As measured, unstrained BaTiO3 (Pm-3m) has a band gap of 3.41 eV (thermal gap from high-temperature equilibrium conductivity (above 600 C), conductivity minimum vs PO2). Within DFT (PBEsol), cubic perovskite BaTiO3 (+1.2% [001]/[110] shear strain) is found to have a computed electronic band gap of 1.73 eV. Mg2GeSiN4 [Pc] (under 5 GPa) was studied in HSE06@PBE, where its computed electronic band gap equals 5.11 eV. NaLiAs2Se4 [Cm] (+1% uniaxial strain along [010]) was studied in DFT (PBEsol), where its mean atomic volume equals 22.5 Å^3/atom. Within MACE-MPA-0 (machine-learned potential), La2LuScO6 [Pm] is found to have an arithmetic mean of the Voigt and Reuss shear moduli of 40.11 GPa, an E_Hill of 104.0 GPa, a Poisson's ratio (Voigt–Reuss–Hill average) of 0.296, a longitudinal sound velocity v_l (polycrystalline) of 4.824 km/s, a v_t (polycrystal) of 2.595 km/s and a Debye temperature Θ_D from the average sound velocity of 338.5 K. In the lab, unstrained FePSe3 (rhombohedral, R-3) shows an optical gap of 1.3 eV. Within PBE+D3(BJ), FePSe3 [R-3] (-2.4% biaxial strain in the (0001) plane) (remark: doubtful: the gap is so narrow that the bands may be crossed or inverted) is found to have a computed electronic band gap of 0.02 eV. α-MnTe [P63/mmc] (lattice fixed to that of CrTe) was studied in DFT (PBE), where its mean NN distance equals 2.854 Å and its Mn-site bond length averaged over the 8 nearest neighbours equals 2.925 Å. SrCd2Sb2 [P-3m1] was studied in AM05, where its electronic DOS in a window of about ±0.2 eV centered on the Fermi energy equals 0.025 states/eV per atom. Within r2SCAN+rVV10, NbMoCo6 [P-6m2] (remark: doubtful) is found to have a magnetic moment per atom of 0.36 μB/atom.